First-principles data

BiLi6O8Ta (Fmm2, no. 42), -3% [010] uniaxial strain, lateral dimensions fixed by HSE06 (remark: doubtful) → hole conductivity effective mass (directional harmonic mean) 2.757 m0